| Formula | Space group | Case | Functional | Result |
|---|---|---|---|---|
| Ba$_{4}$Cu$_{2}$O$_{7}$ | P2$_{1}$/c | for T = 300 K | DFT-r2SCAN | lattice thermal conductivity 3.9 W m⁻¹ K⁻¹; k$_{L}$ (no isotope scattering) 3.9 W m⁻¹ K⁻¹; lattice thermal conductivity κ$_{L}$ for 100 nm grains 2.4 W m⁻¹ K⁻¹; phonon thermal diffusivity D$_{ph}$ 1.7 mm²/s; ρc_v 2.21 MJ/(m³ K); mode-heat-capacity-weighted average anharmonic linewidth as a percentage of frequency 2.8 |
| PrLuO$_{3}$ perovskite | - | - | DFT-r2SCAN | average volume per atom 14 Å^3/atom |